Simulation summary

According to SevenNet-l3i5 (machine-learned potential), Ru<sub>3</sub>FeCo<sub>4</sub> (Im-3m) (remark: doubtful: the cell is unstable against strain in DFT) has a bulk modulus of 268 GPa.